[optB88-vdW//r2SCAN+rVV10] amorphous HfO2 film surface with an areal OH density of 6.7/nm², reaction O-H* + MoCl5 → O-MoCl4* + HCl at a full inhibitor layer of 3-hexyne (bound by hexyne + H* → C6H11*; 2.5 per nm²), simulation cell cross-section 1.19 nm² (remark: not checked against measurements; one patch of a glass that a learned potential made): overall reaction energy, separated reactants to separated products = -0.21 eV
[optB88-vdW//r2SCAN+rVV10] amorphous SiO2 with 4.1 OH per nm², reaction O-H* + HfCp2Cl2 → O-Hf(C5H5)2Cl* + HCl (HfCp2Cl2 = dichlorobis(cyclopentadienyl)hafnium) at a full inhibitor layer of acetic acid (bound by AcOH + OH* → C2H3O2* + H2O; 3.4 per nm²), less one molecule per cell,, 1.45 nm² cell (remark: not checked against measurements; one patch of a glass that a learned potential made; the slab has a lower form): energy of the adsorbed products relative to the separated reactants = -0.20 eV
[r2SCAN+rVV10//rev-vdW-DF2] Ti(NH3)F3(ads) → TiF3(ads) + NH3(ads) on mixed-terminated (N/Ti) TiN(100) (remark: this method puts whole depositions too far uphill): reaction energy relative to isolated adsorbed species, without coadsorbate interactions = 0.40 eV
[r2SCAN+rVV10] clean (110) surface of tungsten, reaction Ru(EtCp)2 → C14H17Ru* + H* (by C-H scission; Ru(EtCp)2 = bis(ethylcyclopentadienyl)ruthenium), simulation cell cross-section 1.13 nm² (remark: not checked against measurements): energy of the adsorbed products relative to the separated reactants = -5.04 eV
[optB88-vdW//rev-vdW-DF2] H2* + O* → OH* + H* over Mo(110) at an O precoverage of 10.7 per nm², cell cross-section 1.12 nm^2 (remark: not checked against measurements; the layer rearranges into a lower form than its reference; the layer has a lower arrangement that the search missed): reaction energy relative to isolated adsorbed species, without coadsorbate interactions = -0.19 eV
[r2SCAN+rVV10] amorphous Al2O3 film surface with an areal OH density of 7.2/nm², reaction Hf(NO3)4 → Hf(NO3)3* + NO3*, simulation cell cross-section 1.11 nm² (remark: not checked against measurements; one patch of a glass that a learned potential made; other bonds change too; the slab has a lower form): energy of the adsorbed products relative to the separated reactants, with surface annealing = -1.85 eV
[r2SCAN+rVV10//rev-vdW-DF2] reaction Ru(EtCp)(dmpd)* → Ru(cyclo[C(CHCH3)CHCHCHCH])(dmpd)* + H* on Ru(10-11), dmpd: 2,4-dimethylpentadienyl (remark: this method puts whole depositions too far uphill; close to its periodic image, so may depend on the cell's size): reaction energy relative to isolated adsorbed species, without coadsorbate interactions = -3.33 eV
[rev-vdW-DF2] Al(C2H5)I2* dissociation into AlI2* and C2H5* on the Al-terminated θ-CuAl2(001) surface (remark: this method puts whole depositions too far uphill): reaction energy relative to isolated adsorbed species, without coadsorbate interactions = 0.09 eV
[RPBE//rev-vdW-DF2] the reaction CHNH2* → CNH2* + H* on Al/Co-terminated CoAl(110) (remark: not checked against measurements): reaction energy relative to isolated adsorbed species, without coadsorbate interactions = -1.06 eV
[HSE06-D3(BJ)//r2SCAN+rVV10] W native oxide, modeled as a-WO3 with 4.1 OH/nm², reaction C4H9S* + H2O → BuSH + OH* at a full inhibitor layer of butanethiol (bound by BuSH + OH* → C4H9S* + H2O; 4.1 per nm²), simulation cell cross-section 1.46 nm² (remark: r2SCAN+rVV10 missed its lab check on layers' densities and losses; one patch of a glass that a learned potential made): energy of the adsorbed products relative to the separated reactants = -0.35 eV, overall reaction energy, separated reactants to separated products = 0.11 eV, byproduct desorption energy, E_des = 0.46 eV
[rev-vdW-DF2] the reaction MoCl5* + Si* → MoCl4* + SiCl* on Si-terminated hexagonal MoSi2(10-11) (remark: this method puts whole depositions too far uphill; the surface itself rearranges): reaction energy relative to isolated adsorbed species, without coadsorbate interactions = -0.40 eV
[optB88-vdW//rev-vdW-DF2] the reaction TiI4* → TiI3* + I* on Al-terminated Al3Ti(110) (remark: this method puts whole depositions too far uphill): reaction energy relative to isolated adsorbed species, without coadsorbate interactions = -0.08 eV
[RPBE//rev-vdW-DF2] the reaction H2* → 2 H* on Ir(111) precovered with 3.1 acac per nm², 1.61 nm² cell, acac: acetylacetonate (remark: not checked against measurements; an adsorbed state may be short-lived; only a state on top of the layer, and a chemisorbed one may have been missed; it may split as it lands; the layer rearranges into a lower form than its reference; the layer has a lower arrangement that the search missed; the search may have missed a lower arrangement of the layer): reaction energy relative to isolated adsorbed species, without coadsorbate interactions = -0.29 eV
[rev-vdW-DF2] the reaction CF3C(O)CC(O)CF2O* → CF2C(O)CC(CF3)O* + O* on Cu(111) (remark: not checked against measurements): reaction energy relative to isolated adsorbed species, without coadsorbate interactions = 1.18 eV
[r2SCAN+rVV10] amorphous Si3N4 surface with 4.3 NH2 nm⁻² and 4.3 NH nm⁻², reaction [C2H2N3]* + HfCp(NMe2)3 → NMe2* + [C2H2N3]Hf(C5H5)(NMe2)2 (HfCp(NMe2)3 = (cyclopentadienyl)tris(dimethylamido)hafnium) at a full inhibitor layer of 1,2,4-triazole (bound by triazole + NH2* → C2H2N3* + NH3; 3.4 per nm²), simulation cell cross-section 1.16 nm² (remark: not checked against measurements; its edge-sharing tetrahedra may be unusually reactive; one patch of a glass that a learned potential made; the slab has a lower form): energy of the adsorbed products relative to the separated reactants = -1.85 eV
[HSE06-D3(BJ)//r2SCAN+rVV10] bromine-passivated Ge(100)-2×1 surface with one bromine atom on each dimer atom, etch step (*Ge)2GeBr2 → the surface without it + GeBr2(g) (GeBr2 leaving; once the site has reacted with 1 Br2), supercell cross-section 1.28 nm² (remark: r2SCAN+rVV10 missed its lab check on desorption; includes the strain of a crowded layer): reaction energy for infinitely separated products = 0.83 eV